{"compound": "monoclinic TiTa4Mo", "space_group": "No. 12", "method": "DFT-PBEsol", "volume [Å³ per atom]": 17}
{"compound": "tetragonal VNb2CN2", "space_group": "No. 139", "method": "r2SCAN-L", "computed band gap [eV]": 0.0}